Formula  Theory  Result
the insertion of GeH2 into H3Si-SiH3  CCSD(T) at the basis limit  insertion barrier ΔE‡ 13.25 kJ/mol; overall reaction energy -182.39 kJ/mol
insertion of Al(SiH3) into the H3Si–SiH2CH3 bond  CCSD(T) at the basis limit  insertion barrier ΔE‡ 26.31 kJ/mol; overall reaction energy -122.40 kJ/mol
insertion of P(NH2) into the H3Si–SiH3 bond  MP2 (Psi4)  insertion barrier ΔE‡ 8.47 kJ/mol; overall reaction energy -231.81 kJ/mol; singlet-triplet energy difference of the attacking reactant -13.29 kJ/mol
insertion of SnCl2 into the H3Si–GeH3 bond  ωB97M-V (Psi4)  insertion barrier ΔE‡ 147.78 kJ/mol
insertion of SiHBr into the H3Si–SnH3 bond  CCSD(T) at the basis limit  insertion barrier ΔE‡ 7.17 kJ/mol; overall reaction energy -189.29 kJ/mol
insertion of GeH(OH) into the H3Si–SiH3 bond  CCSD(T) at the basis limit  insertion barrier ΔE‡ 53.44 kJ/mol; overall reaction energy -108.08 kJ/mol
insertion of Si(OH)2 into the H3Si–SiH3 bond  CCSD(T) at the basis limit  insertion barrier ΔE‡ 120.06 kJ/mol; overall reaction energy -103.71 kJ/mol; singlet-triplet energy difference of the attacking reactant 283.15 kJ/mol
insertion of GaH into the H3Si–NH2 bond  ωB97M-V (Psi4)  insertion barrier ΔE‡ 74.75 kJ/mol
insertion of BCl into the H3Si–SiH2F bond  CCSD(T) at the basis limit  insertion barrier ΔE‡ 9.72 kJ/mol; overall reaction energy -217.82 kJ/mol
the insertion of Sb(NH2) into H3Si-SiH2CH3  ωB97M-V (PySCF)  insertion barrier ΔE‡ -6.36 kJ/mol
insertion of Al(NH2) into the H3C–SiH3 bond  CCSD(T) (Psi4, basis: cc-pV(T+d)Z)  insertion barrier ΔE‡ 156.69 kJ/mol
insertion of BF into the H3Si–GeH3 bond  ωB97M-V (PySCF)  insertion barrier ΔE‡ 104.60 kJ/mol
insertion of BF into the H3Ge–OSiH3 bond  r²SCAN (PySCF)  insertion barrier ΔE‡ 3.63 kJ/mol
insertion of BCl into the H3C–SiH2CH3 bond  CCSD(T) at the basis limit  insertion barrier ΔE‡ 93.78 kJ/mol; overall reaction energy -240.13 kJ/mol
insertion of SiCl2 into the H3Si–GeH3 bond  CCSD(T) at the basis limit  insertion barrier ΔE‡ 72.26 kJ/mol; overall reaction energy -143.80 kJ/mol
insertion of AlF into the H3C–SiH3 bond  CCSD(T) at the basis limit  insertion barrier ΔE‡ 189.40 kJ/mol; overall reaction energy -58.38 kJ/mol; singlet-triplet energy difference of the attacking reactant 321.59 kJ/mol